{"compound": "β-Ga2O3 (space group C2/m) doped with 3.2×10²¹ cm⁻³ Bi (8.33% substitution on the Ga sublattice)", "system": "periodic array of neutral dopants, site beside 6 O, at the undoped r2SCAN lattice, no spin-orbit coupling", "method": "LAK on r2SCAN geometries", "remark": "not checked against measurements", "calculated band centre of the Bi s gap band above the VBM [eV]": 1.36, "calculated lower bound of the Bi s defect band in the gap, referenced to the VB edge [eV]": 1.13, "calculated energy of the top of the Bi s gap level above Ev [eV]": 1.50, "occupation of the in-gap Bi s state [%]": 100, "fraction of the Bi s level in the band gap residing on Bi [%]": 28}